Calculated properties

Within r²SCAN, Cu$_3$Ag$_5$ in P4mm is found to have a cell volume per atom of 15.1 Å3/atom.